First-principles data

We ran r2SCAN+rVV10 on the band of the umbrella of CH3 bonded to C (3 modes per cell) at the reacting site after the step Si-H* + Hf(NEtMe)4 → Si-Hf(NEtMe)3* + HNEtMe on Si(111) with 100% of its topmost atoms present as Si–H (one H each) (cell covering 1.2 square nanometres) (remark: not checked against measurements; this method's intensities are noisy on Si and Ge, and weak ones by twofold or more; the product may have lower forms) and found that its IR intensity per cell with the field normal to the surface is 0.4 km/mol.